DFT results

[a mean-field microkinetic model on optB88-vdW//rev-vdW-DF2 (worse than guessing on published processes)] thermal (plasma-free) ALD of Mo on Mo(110), MoBr4 + H2O chemistry, doses: 10 Pa for 2 s then 100 Pa for 10 s, with 5 s purges (remark: this model missed its lab check; saturation is unsure, as dense layers rebuild the surface; no growth of Mo; that may be false, as this functional puts deposition too far uphill): net GPC (Mo, 400 °C) = 0.020 atoms/nm²